formula  space group  theory  theoretical minimum vertical band gap [eV]
Pb3HgS4  P-43m  r²SCAN  1.552